Simulation summary

Task: estimate the r²SCAN+rVV10 result for tetragonal Nb5Te4(100) on a cubic TaN(100) substrate.
Answer: ideal work of separation 0.581 J/m2, shortest nearest-neighbour distance across the interface 2.86 Å and work function difference (film minus the substrate) 0.946 eV

Task: estimate the r²SCAN+rVV10 result for cubic MgSe(100) on a trigonal CaMg2Sb2(0001) substrate.
Answer: ideal work of separation 0.708 J/m2, shortest nearest-neighbour distance across the interface 2.63 Å and interface dipole potential -0.245 eV

Q: What does r²SCAN+rVV10 give for monoclinic Nb2Se(100) on a rhombohedral RbSmS2(10-14) substrate, fit 2 (remark: this method failed a lab check: work of separation)?
A: The ideal work of separation is 1.02 J/m2.

Q: What does r²SCAN+rVV10 give for orthorhombic Rb2S3(010) on an orthorhombic Na3AgO2(001) substrate?
A: The ideal work of separation is 0.624 J/m2, the shortest nearest-neighbour distance across the interface is 2.72 Å and the interface dipole potential is -0.256 eV.